Computed values

According to r2SCAN+U, triclinic CoFeV4O12 [P1, #1] has a Curie point of 3.4 K, a magnetic transition temperature from mean-field theory (MFT) of 11 K, a Weiss constant θ of 9.8 K, a magnon energy bandwidth of 3.8 meV, a quadratic spin-wave dispersion coefficient of 1.6 meV Å² and an Aex of 0.02 pJ/m.
According to DFT (r2SCAN), MgHfIrPd [F-43m] has a computed electronic band gap Eg with SOC included of 0.00 eV.
According to DFT (r2SCAN), PdPt7Si2 [I4/mmm] has a mean atoms-in-molecules (AIM) basin volume for Pd of 14.2 Å^3, a mean atoms-in-molecules (AIM) basin volume for Pt of 17.9 Å^3 and a mean atoms-in-molecules (AIM) basin volume for Si of 6.9 Å^3.
At the DFT (r2SCAN) level, BaNi3Ge2 [P63/mmc] shows an interband part of Im ε(ω) at a photon energy of 3 eV of 7.3 and an interband part of Im ε(ω) at a photon energy of 5 eV of 7.6.